Computed values

Compound & Symmetry & Method & Remark & Result \\
\hline
Ti5B6 & Cmmm & r²SCAN & - & degree of elongation of the equilibrium particle shape 1.02; ECS flatness 1.31; dominant facet family's share of the equilibrium crystal shape (ECS) area 53 %; area-weighted mean surface energy from the Wulff construction 2.779 J m⁻²; E$_{form}$ (5 nm NP) -0.722 eV per atom; sphericity of the Wulff shape 0.90 \\
V$_5$Sn & Cmmm & r²SCAN & - & degree of elongation of the equilibrium particle shape 1.15; ECS flatness 1.016; dominant facet family's share of the equilibrium crystal shape (ECS) area 39 %; area-weighted mean surface energy from the Wulff construction 1.96 J m⁻²; E$_{form}$ (5 nm NP) 0.165 eV per atom; sphericity of the Wulff shape 0.95 \\
PtSbS & P2$_1$3 & r2SCAN+rVV10 & - & degree of elongation of the equilibrium particle shape 1; ECS flatness 1; area-weighted mean surface energy from the Wulff construction 0.589 J m⁻²; E$_{form}$ (5 nm NP) -0.358 eV per atom \\
Sn5Te6 & R-3m & r2SCAN+rVV10 & - & degree of elongation of the equilibrium particle shape 1; ECS flatness 2.19; dominant facet family's share of the equilibrium crystal shape (ECS) area 46 %; area-weighted mean surface energy from the Wulff construction 0.285 J m⁻²; E$_{form}$ (5 nm NP) -0.183 eV per atom; sphericity of the Wulff shape 0.81 \\
Heusler Pd$_2$HfIn & - & r2SCAN+rVV10 & - & degree of elongation of the equilibrium particle shape 1; ECS flatness 1; area-weighted mean surface energy from the Wulff construction 1.816 J m⁻²; E$_{form}$ (5 nm NP) -0.499 eV per atom; sphericity of the Wulff shape 0.95 \\
Sr4Ca3Al5 & P63/mmc & r2SCAN+rVV10 & with most of the surface rearranged & degree of elongation of the equilibrium particle shape 1.31; ECS flatness 1; dominant facet family's share of the equilibrium crystal shape (ECS) area 59 %; area-weighted mean surface energy from the Wulff construction 0.54 J m⁻²; E$_{form}$ (5 nm NP) 0.066 eV per atom; sphericity of the Wulff shape 0.95 \\
PtGe$_2$ & Pnnm & r²SCAN & - & degree of elongation of the equilibrium particle shape 1.08; ECS flatness 1.06; dominant facet family's share of the equilibrium crystal shape (ECS) area 31.1 %; area-weighted mean surface energy from the Wulff construction 1.03 J m⁻²; E$_{form}$ (5 nm NP) -0.179 eV per atom; sphericity of the Wulff shape 0.94 \\
Sr$_7$Mn$_4$O$_{15}$ & P2$_1$/c & r2SCAN+U & - & degree of elongation of the equilibrium particle shape 1.05; ECS flatness 1.149; dominant facet family's share of the equilibrium crystal shape (ECS) area 24 %; area-weighted mean surface energy from the Wulff construction 1.18 J m⁻²; E$_{form}$ (5 nm NP) -2.584 eV per atom \\
Sr$_2$PaO$_4$ & Pbam & r2SCAN+rVV10 & - & degree of elongation of the equilibrium particle shape 1.13; ECS flatness 1.1; dominant facet family's share of the equilibrium crystal shape (ECS) area 47 %; area-weighted mean surface energy from the Wulff construction 0.88 J m⁻²; E$_{form}$ (5 nm NP) -3.318 eV per atom; sphericity of the Wulff shape 0.93 \\
Sc$_4$V$_2$O$_9$ & P$\bar{3}$c1 & r²SCAN & - & degree of elongation of the equilibrium particle shape 1; ECS flatness 1.02; dominant facet family's share of the equilibrium crystal shape (ECS) area 53 %; area-weighted mean surface energy from the Wulff construction 1.36 J m⁻²; E$_{form}$ (5 nm NP) -3.278 eV per atom \\
SmRhBi & Pnma & r2SCAN+rVV10 & - & degree of elongation of the equilibrium particle shape 1.11; ECS flatness 1.07; dominant facet family's share of the equilibrium crystal shape (ECS) area 18 %; area-weighted mean surface energy from the Wulff construction 1.22 J m⁻²; E$_{form}$ (5 nm NP) -0.635 eV per atom; sphericity of the Wulff shape 0.96 \\
Zr15N16 & P-1 & r²SCAN & - & degree of elongation of the equilibrium particle shape 1.01; ECS flatness 1.02; dominant facet family's share of the equilibrium crystal shape (ECS) area 34 %; area-weighted mean surface energy from the Wulff construction 1.543 J m⁻²; E$_{form}$ (5 nm NP) -1.736 eV per atom; sphericity of the Wulff shape 0.81 \\